Compound	Theory	Remark	Standard deviation among sites of the filled Kohn-Sham level of hydrogen, charge state -1 [eV]
hydrogen interstitial defect in amorphous In-Ga-Zn oxide of metal composition In:Ga:Zn = 1:1:2	DD-PBE0	a learned potential made the glass; leaves out levels buried in the valence band	0.23
interstitial H in amorphous In-Ga oxide (In:Ga = 1:5)	DFT-HSE06	a learned potential made the glass; probably too shallow; leaves out levels buried in the valence band	0.22
H_i in a-In-Ga-O (In:Ga = 1:1)	DFT-r2SCAN	a learned potential made the glass; probably too shallow; leaves out levels buried in the valence band	0.20